crystal	symmetry	case	theory	remark	result
La₅Ru₃Al₂	I2₁3	relaxed using the r2SCAN functional	r²SCAN+SOC	-	product ρλ of resistivity and mean free path (constant mean free path) 31.6 ×10⁻¹⁶ Ω m²
bare Mo(110) surface	-	C atom (in C8H10O2Ru; bonded to 3 H and C; one of 2 alike) of reacted tricarbonyl(2,3-dimethylbutadiene)ruthenium (split into C8H10O2Ru (on Mo) and CO (on Mo)), coverage = 0.89/nm2	r²SCAN on r²SCAN+rVV10 geometries	other products may be lower	Bader charge of C (ground state) 0.01 e; range of the initial-state C 1s shifts over the like atoms (highest less lowest) 0.07 eV
gaseous SnEt2Cl2	-	name: dichlorodiethyltin	binary-encounter-Bethe (BEB) theory on Hartree-Fock orbitals with an ωB97M-V threshold	not checked against measurements	total electron-impact ionization cross section at 70 eV 20.5 Å²; total electron-impact ionization cross section at 100 eV 19.7 Å²; total electron-impact ionization cross section at 200 eV 15.3 Å²; total electron-impact ionization cross section at 500 eV 8.78 Å²; total electron-impact ionization cross section at 1000 eV 5.27 Å²
Si(001)-2×1 with all other surface sites capped by H	-	band of the rock of SiH3 bonded to Ge (4 modes per cell) at the reacting site after the step Si2H6(g) → SiH3* + SiH3* (at neighbouring atoms of two dimers in one row (bare Ge and bare Ge)), in-plane cell area of 2.4 nm²	rev-vdW-DF2	not checked against measurements; the product may have lower forms	infrared intensity (per cell, field normal to the surface) 1.8 km/mol
organosilicate glass (SiCOH) with one methyl group to three Si (modelled as Si30C10O55H30)	-	one CO molecule, at one cell's bottleneck, centred 1.78 Å from the nearest atom of the undisturbed glass, closest contact O to H 2.46 Å	r²SCAN+rVV10	not checked against measurements; the glass is a bond-switching model; the gas only turns or shifts at the saddle; the top is approximate, as no saddle converged	barrier to permeation (highest point of the easiest path through the glass, relative to the free gas) 0.00 eV; barrier to diffusion (highest point of the easiest path through the glass, relative to the lowest site) 0.25 eV; zero-point correction to the barrier to permeation 0.02 eV
Cu segregated at the Σ7 (213̄0)[0001] symmetric tilt grain boundary in hcp Ru	-	substitutional at the most open Ru site, one solute per 0.61 nm²	r²SCAN	this method missed its lab check	segregation energy from a substitutional site in bulk Ru (negative if bound) -0.58 eV
2×1-reconstructed Si(001), otherwise H-terminated	-	reaction Ge2H6(g) → GeH3* + GeH3* (dissociative adsorption; GeH3 goes to the Si atom and GeH3 to the C atom) at the two atoms of one dimer (bare Si and bare C), A = 2.36 nm² per surface cell	HSE06-D3(BJ)//r²SCAN+rVV10	r2SCAN+rVV10 missed its lab check on barriers	activation barrier (from the adsorbed state) 0.51 eV; transition-state energy (relative to the separated reactants) -0.09 eV; overall barrier (largest rise from any state to a later one) 0.51 eV
bridged organosilica glass (SiCOH) with 25% CH₂ and 75% O bridges (simulated as Si₃₂C₁₆O₄₈H₃₂)	-	reaction Si-O + HF → Si-F + H-O of one molecule with one Si-O bond, at one Si–O–Si linkage of 138°, 1.63 Å breaking bond selected for a low-energy saddle point, target Si bonded to 3 O and 1 C, leaving O to 2 Si	transition-state theory on r²SCAN+rVV10	not checked against measurements; the glass is a bond-switching model; the highest of 2 saddles; no tunnelling or back reaction	log10 of the prefactor in s⁻¹ (including the zero-point term, 900 °C) 11.9
the gas-phase dissociative electron attachment e⁻ + SeBr3 → SeBr2⁻ + Br	-	-	ωB97M-V//ωB97X-D3(BJ)	not checked against measurements	thermochemical threshold energy at 0 K -1.92 eV
zinc-blende InP	F-43m	interstitial In, charge +2, spin 1/2, about Td symmetry	DD-PBE0 on HSE06 geometries	-	net spin on all the In atoms 0.55 electrons; net spin on all the P atoms 0.45 electrons
Cl + I system (two neutral atoms in free space)	-	different orbitals for different spins, lowest state found	scalar-relativistic r²SCAN	-	expectation value of S² (0.25 Å apart) 2.01; expectation value of S² (0.3 Å apart) 2.36; expectation value of S² (0.35 Å apart) 2.01; expectation value of S² (0.4 Å apart) 2.01; expectation value of S² (0.45 Å apart) 2.01; expectation value of S² (0.5 Å apart) 2.02
clean (2×4)-reconstructed (001) surface of GaP with mixed dimers	-	reaction AsH3(g) → AsH2* + H* (dissociative adsorption; AsH2 goes to the Ga atom and H to the P atom) at the two atoms of one dimer (bare Ga and bare P), A = 2.36 nm² per surface cell	r²SCAN+rVV10	-	length of the new As-Ga bond in the product 2.44 Å; length of the new H-P bond in the product 1.42 Å